r²SCAN+rVV10 run on polar orthorhombic (Pca21) HfO2 with Be on 3.12% of the cation sites and compensating vacancies on 1.56% of the O sites, (111) film at +2% biaxial strain, one quasi-random Hf31BeO63 cell finished: average length of bonds to Be = 1.562 angstrom